We ran LDA on Co₃Sr in R3̄m, rhombohedral and found that its density of states within about 0.2 eV of the Fermi energy is 1.194 states/eV per atom, its average vF is 2.622 10⁵ m/s, its spin polarisation near the Fermi level is -42.75 % and its largest local spin magnetic moment μ_spin is 1.389 μ_B.
When Ag₂Co₂Ru₃ in C2/m, monoclinic is calculated with PBEsol, the Ag-site bond length averaged over the 12 nearest neighbours is 2.736 angstrom.
When CaCu₆Si₂ in P4/mmm, tetragonal is calculated with HSE06, the ΔEf is -0.19 eV atom⁻¹.
We ran LDA on tetragonal As₂BaNi₂ in I4/mmm, tetragonal and found that its density of states within about 0.2 eV of the Fermi energy is 0.752 states/eV per atom.
We ran r2SCAN+D3(BJ) on HfNbSe₆Zr in R3, rhombohedral and found that its atomic volume is 24.0 Å³ per atom.
When HfO2 in Pca21 (-2.25% uniaxial strain along [001], other dimensions held) is calculated with HSE06 (remark: doubtful: two programs disagree under PBEsol), the E_strain is 7.288 meV per atom.
We ran PBEsol on BiCa₂NaO₅ in Immm, orthorhombic (remark: doubtful: two programs disagree under PBEsol) and found that its directionally averaged hole effective mass (harmonic mean) is 2.027 m₀.
We ran HSE06 on AlIrMoRh in Pmmm, orthorhombic and found that its incompressibility is 264 GPa.